Sc3CuAl3Ge2 [P-62m, #189] | r²SCAN | room-temperature resistivity: 31 μΩ·cm
YGa2Ge2 [P-3m1], on the lattice of YAl2Ge2 | r²SCAN | room-temperature resistivity: 39 μΩ·cm
ordered W0.5Mo0.5 [P2_1/m, #11] | r²SCAN | room-temperature resistivity: 5 μΩ·cm
W3TiC4 [Pmm2] | r²SCAN | room-temperature resistivity: 72 μΩ·cm